DFT results

With PBEsol, we obtain for the (010) surface of Ni2GeSi (P21/m) (5.1 Å film) a mean nearest-neighbour distance of 2.266 angstrom, a film thickness t from the outermost nuclear positions of 3.490 angstrom and a smallest interatomic separation of 2.237 angstrom.

Calculations on a (001) slab of RuCo5 (P2/m) (6.2 Å thick film) with PBE yield a mean nearest-neighbour distance of 2.503 angstrom, a film thickness t from the outermost nuclear positions of 4.169 angstrom and a smallest interatomic separation of 2.497 angstrom.

With r2SCAN, we obtain for the (001) surface of rock-salt YS (Fm-3m) (5.5 Å film) a mean nearest-neighbour distance of 2.759 angstrom, a film thickness t from the outermost nuclear positions of 3.219 angstrom and a smallest interatomic separation of 2.759 angstrom.

Calculations on the (100) surface of ZrTiO4 (C2/m) (10.1 Å film) with PBEsol yield a mean nearest-neighbour distance of 1.963 angstrom, a film thickness t from the outermost nuclear positions of 9.017 angstrom and a smallest interatomic separation of 1.902 angstrom.

Calculations on a (010) slab of CoNiB2 (Amm2) (7.2 Å thick film) with PBEsol yield a mean nearest-neighbour distance of 1.916 angstrom, a film thickness t from the outermost nuclear positions of 5.680 angstrom and a smallest interatomic separation of 1.752 angstrom.

Calculations on the (10-10) surface of PdTe2 (P-3m1) (14.2 Å film) with PBE yield a mean nearest-neighbour distance of 2.680 angstrom, a film thickness t from the outermost nuclear positions of 12.89 angstrom and a smallest interatomic separation of 2.671 angstrom.

With PBEsol, we obtain for a (010) slab of VW (Cmmm) (4.4 Å thick film) a mean nearest-neighbour distance of 2.530 angstrom, a film thickness t from the outermost nuclear positions of 2.088 angstrom and a smallest interatomic separation of 2.468 angstrom.

With LDA, we obtain for a (11-20) slab of AlB2-type zirconium diboride (P6/mmm) (4.7 Å thick film) a mean nearest-neighbour distance of 1.979 angstrom, a film thickness t from the outermost nuclear positions of 3.225 angstrom and a smallest interatomic separation of 1.704 angstrom.

Calculations on the (11-20) surface of MoRu (P-6m2) (8.2 Å film) with PBEsol yield a mean nearest-neighbour distance of 2.567 angstrom, a film thickness t from the outermost nuclear positions of 6.595 angstrom and a smallest interatomic separation of 2.529 angstrom.

With PBEsol, we obtain for a (010) slab of MgCuAl2 (Cmcm) (4.6 Å thick film) a mean nearest-neighbour distance of 2.521 angstrom, a film thickness t from the outermost nuclear positions of 3.354 angstrom and a smallest interatomic separation of 2.456 angstrom.

With PBE, we obtain for a (100) slab of YCuCoP2 (I-4m2) (7.7 Å thick film) a mean nearest-neighbour distance of 2.359 angstrom, a film thickness t from the outermost nuclear positions of 6.102 angstrom and a smallest interatomic separation of 2.179 angstrom.

Calculations on the (110) surface of tetragonal LaC2 (I4/mmm) (11.2 Å film) with PBE yield a mean nearest-neighbour distance of 1.745 angstrom, a film thickness t from the outermost nuclear positions of 8.463 angstrom and a smallest interatomic separation of 1.291 angstrom.

With PBE, we obtain for a (001) slab of beta-TaNO (5.2 Å thick film) a mean nearest-neighbour distance of 1.921 angstrom, a film thickness t from the outermost nuclear positions of 4.532 angstrom and a smallest interatomic separation of 1.902 angstrom.

With PBEsol, we obtain for a (11-20) slab of VGe2Sb (R3m) (3.6 Å thick film) a mean nearest-neighbour distance of 2.409 angstrom, a film thickness t from the outermost nuclear positions of 2.877 angstrom and a smallest interatomic separation of 2.318 angstrom.

With PBE, we obtain for the (001) surface of MoPt2-type VPt2 (Immm) (16.9 Å film) a mean nearest-neighbour distance of 2.699 angstrom, a film thickness t from the outermost nuclear positions of 15.28 angstrom and a smallest interatomic separation of 2.693 angstrom.

With PBE, we obtain for a (100) slab of YNi2Si2 (I4/mmm) (7.9 Å thick film) a mean nearest-neighbour distance of 2.395 angstrom, a film thickness t from the outermost nuclear positions of 6.229 angstrom and a smallest interatomic separation of 2.235 angstrom.

Calculations on a 2D sheet of Ge2Al2S5 (P-3m1) (thickness of 2 layers) with rev-vdW-DF2 yield a mean nearest-neighbour distance of 2.519 angstrom, a thickness between the outermost atoms of 27.10 angstrom and a mean spacing of neighbouring layers of 15.12 angstrom.

With PBE+D3(BJ), we obtain for a 2D sheet of CdI2-type magnesium bromide (P-3m1) (thickness of 4 layers) a mean nearest-neighbour distance of 2.673 angstrom, a thickness between the outermost atoms of 21.84 angstrom and a mean spacing of neighbouring layers of 6.269 angstrom.

Calculations on the (010) surface of YSc2N3 (Immm) (7.0 Å film) with PBE yield a mean nearest-neighbour distance of 2.262 angstrom, a film thickness t from the outermost nuclear positions of 4.662 angstrom and a smallest interatomic separation of 2.228 angstrom.

Calculations on the (0001) surface of D024 TiPd3 (P63/mmc) (11.3 Å film) with PBE yield a mean nearest-neighbour distance of 2.647 angstrom, a film thickness t from the outermost nuclear positions of 9.088 angstrom and a smallest interatomic separation of 2.594 angstrom.

Calculations on the (010) surface of TaNbAs4 (Cm) (8.4 Å film) with r2SCAN yield a mean nearest-neighbour distance of 2.560 angstrom, a film thickness t from the outermost nuclear positions of 7.104 angstrom and a smallest interatomic separation of 2.450 angstrom.

Calculations on a (11-20) slab of ordered Ga0.2Al0.8As0.6Sb0.4 (R3m) (6.2 Å thick film) with PBEsol yield a mean nearest-neighbour distance of 2.513 angstrom, a film thickness t from the outermost nuclear positions of 4.984 angstrom and a smallest interatomic separation of 2.431 angstrom.

With PBE, we obtain for the (100) surface of TiTaSi2 (Immm) (3.6 Å film) a mean nearest-neighbour distance of 2.553 angstrom, a film thickness t from the outermost nuclear positions of 1.941 angstrom and a smallest interatomic separation of 2.544 angstrom.

With rev-vdW-DF2, we obtain for a 2D sheet of titanium disulfide (P6_3/mmc) (thickness of 2 layers) a mean nearest-neighbour distance of 2.441 angstrom, a thickness between the outermost atoms of 9.089 angstrom and a mean spacing of neighbouring layers of 6.072 angstrom.